First-principles data

crystal, symmetry, system, functional, remark, result
monoclinic HfO2, -, "W–Ca complex (WHf–CaHf), charge -1, spin 1/2, about C1 symmetry, nucleus: O with 1 W at 1.91 Å, 1 Hf at 2.03 Å and 1 Ca at 2.22 Å, 1.91 Å from the atom with the most spin", PBEsol on HSE06 geometries, "the sign means little, as η is near 1", ¹⁷O nuclear quadrupole coupling e²Qq/h 2.81 MHz
θ-Al2O3, -, "vacancy–Hf complex (VAl–HfAl), charge +1, spin 3/2, on the Al site with 4 O at a mean 1.77 Å and the Al site with 4 O at a mean 1.77 Å, about Cs symmetry, nucleus: O with 2 Al at 1.80 to 1.89 Å, with the most spin, mean of 2 alike", r²SCAN on HSE06 geometries, the ground state is unsure, ¹⁷O nuclear quadrupole coupling e²Qq/h -13.1 MHz; spin density integrated over the atom's Voronoi cell 0.779 electrons
MgO, Fm-3m, "Ti–N complex (TiMg–NO), charge -1, spin 1, about C2 symmetry, nucleus: O with 5 Mg at 2.05 to 2.11 Å and 1 Ti at 2.20 Å, 2.2 Å from the atom with the most spin", r²SCAN on HSE06 geometries, -, ¹⁷O nuclear quadrupole coupling e²Qq/h -0.55 MHz; spin density integrated over the atom's Voronoi cell 0.035 electrons
HfSiO4, I41/amd, "Y on Hf's site next to interstitial H, charge -1, spin 1/2, about C1 symmetry, nucleus: O with 1 Si at 1.65 Å and 2 Hf at 2.13 to 2.20 Å, 2.11 Å from the atom with the most spin", DD-PBE0 on HSE06 geometries, "this charge is never the stable one; the sign means little, as η is near 1", ¹⁷O nuclear quadrupole coupling e²Qq/h 2.77 MHz
m-ZrO2, -, "C–Al complex (CO–AlZr), charge 0, spin 1/2, on the O site with 3 Zr at a mean 2.09 Å, about C1 symmetry, nucleus: O with 1 C at 1.45 Å and 3 Zr at 2.15 to 2.29 Å, 1.45 Å from the atom with the most spin", r²SCAN on HSE06 geometries, this charge is never the stable one, ¹⁷O nuclear quadrupole coupling e²Qq/h -6.34 MHz; spin density integrated over the atom's Voronoi cell 0.085 electrons
HfZrO4, Pc, "W–Al complex (WHf–AlZr), polar orthorhombic phase, Hf and Zr in alternate (001) planes, charge -3, spin 1, about C1 symmetry, nucleus: O with 1 Hf at 2.03 Å, 1 Zr at 2.08 Å and 1 W at 2.10 Å, 2.1 Å from the atom with the most spin", DD-PBE0 on HSE06 geometries, "the sign means little, as η is near 1", ¹⁷O nuclear quadrupole coupling e²Qq/h -2.45 MHz